DFT results

| Crystal | Space group | System | Functional | Result |
|---|---|---|---|---|
| CoSi₂ | - | open ledge with line direction [112̄] on the (111)-oriented surface, fluorite structure, unreconstructed, terrace ending in a whole Si-Co-Si layer, one layer high, from the vicinal (132) surface with terraces 7.5 Å wide, third lowest-energy edge termination in PBEsol at midway chemical potentials, whose least coordinated atom is Co with 4 neighbours, with 1 fewer Si atom per period than the crystal and its terraces would have, mean over the Si atoms with 6 neighbours within 2.76 Å | DFT-PBEsol | atomic shift from the bulk-truncated position perpendicular to the vicinal plane (positive toward the vacuum) -0.17 angstrom; average change from bulk in the lengths of bonds to neighboring atoms -2.9 % |
| Al | Fm-3m | B step (close-packed, with a triangular microfacet) on the (111) surface, unreconstructed, one layer high, from the vicinal (553) surface with terraces 10.7 Å wide, for the Al atom with 11 neighbours within 3.41 Å | DFT-PBEsol | atomic shift from the bulk-truncated position perpendicular to the vicinal plane (positive toward the vacuum) 0.11 angstrom; average change from bulk in the lengths of bonds to neighboring atoms 0.5 % |
| MoSi₂ | - | step running along the [11̄1] direction on the (110) facet, C11b structure, unreconstructed, one layer high, from the vicinal (2 1 -1) surface with terraces 5.9 Å wide, second lowest-energy edge termination in PBEsol at midway chemical potentials, whose least coordinated atom is Si with 5 neighbours, with 1 more Si atom per period than the crystal and its terraces would have, for the Si atom with 7 neighbours within 3.13 Å | DFT-PBEsol | atomic shift from the bulk-truncated position perpendicular to the vicinal plane (positive toward the vacuum) -0.05 angstrom; average change from bulk in the lengths of bonds to neighboring atoms -0.3 % |
| RuAl | Pm-3m | step along [1-11] on the (110) surface, unreconstructed, one layer high, from the vicinal (5 4 -1) surface with terraces 10.9 Å wide, for the Al atom with 8 neighbours within 3.09 Å | DFT-PBEsol | atomic shift from the bulk-truncated position perpendicular to the vicinal plane (positive toward the vacuum) -0.08 angstrom; average change from bulk in the lengths of bonds to neighboring atoms -1.3 % |
| TiN | Fm-3m | step along [011] on the (100) surface, unreconstructed, one layer high, from the vicinal (9 -1 1) surface with terraces 13.4 Å wide, second lowest-energy edge termination in PBEsol at midway chemical potentials, whose least coordinated atom is Ti with 3 neighbours, with 0.5 fewer N atoms per period than the crystal and its terraces would have, for the Ti atom with 3 neighbours within 2.53 Å | DFT-PBEsol | atomic shift from the bulk-truncated position perpendicular to the vicinal plane (positive toward the vacuum) -0.15 angstrom; average change from bulk in the lengths of bonds to neighboring atoms -6.2 %; occupied d-band center relative to the Fermi level -2.79 eV |
| Ru | P6₃/mmc | open ledge with line direction [11̄00] on the (0001)-oriented surface, mean for Ru atoms coordinated by 8 atoms within 3.15 Å, non-reconstructed (1 1 2̄ 11) vicinal with terraces of width 7.4 Å, averaged over the alternating pair of single-height steps | DFT-PBEsol | atomic shift from the bulk-truncated position perpendicular to the vicinal plane (positive toward the vacuum) -0.11 angstrom; average change from bulk in the lengths of bonds to neighboring atoms -1.9 %; occupied d-band center relative to the Fermi level -2.70 eV |
| AlNi | Pm3̄m | step along [011] on the Al-terminated (100) surface, unreconstructed, one layer high, from the vicinal (3 -1 1) surface with terraces 6.1 Å wide, third lowest-energy edge termination in PBEsol at midway chemical potentials, whose least coordinated atom is Al with 4 neighbours, with 1 more Al atom per period than the crystal and its terraces would have, mean over the Ni atoms with 13 neighbours within 2.98 Å | DFT-PBEsol | atomic shift from the bulk-truncated position perpendicular to the vicinal plane (positive toward the vacuum) 0.04 angstrom; average change from bulk in the lengths of bonds to neighboring atoms 0.1 %; occupied d-band center relative to the Fermi level -2.38 eV |
| NiSi₂ (110) | Fm3̄m | fluorite, relaxed 1×1 slab, thickness 17.1 Å, interlayer spacing at the cut 1.90 Å, mixed Ni–Si termination on both faces, Ni at a depth of 2.03 Å from the outermost atom | DFT-r2SCAN | out-of-plane displacement Δz from the bulk site (positive outward) -0.11 angstrom; displacement parallel to the surface from the ideal bulk site 0.00 angstrom; Bader effective charge Q -1.08 e; minimum Ni-Si distance 2.264 angstrom |